PBE+D3(BJ) predicts that a nanosheet of PtSnS4 (space group P2/m) (N = 2 layers) has a VBM depth below vacuum of 6.09 eV.

PBE gives a (010)-oriented ordered Ga0.5Al0.5BN2 surface (space group Cm) (d_slab = 7.1 Å) a VBM depth below vacuum of 5.24 eV.

WC predicts that a sheet of MoO3-II (space group P21/m) (1 layer) has a VBM depth below vacuum of 8.48 eV. In the lab, MoO3 (Pnma) shows an ionisation energy of 9.5 eV.

r²SCAN gives Mn substituting for Fe in a sheet of H2FeO2 (1 in 7) (remark: doubtful: the cells may differ in a second way, such as a distortion that only some of them made, so their differences needn't come from the stated change) a VBM depth below vacuum of 1.57 eV.

PBEsol predicts that a (110)-oriented ordered InP0.5As0.5 surface (space group I-42d) (d_slab = 6.3 Å) has a VBM depth below vacuum of 5.05 eV.

PBEsol gives the (110) surface of rock-salt TlBr (space group Fm-3m) (18.6 Å film) a VBM depth below vacuum of 5.22 eV.

PBEsol predicts that a (11-20)-oriented ordered Cd0.5Hg0.5BeS2 surface (space group P3m1) (d_slab = 9.3 Å) has a VBM depth below vacuum of 5.64 eV.

PBEsol predicts that the (11-20) surface of RbCd4As3 (space group R-3m) (8.9 Å film) has a VBM depth below vacuum of 4.11 eV.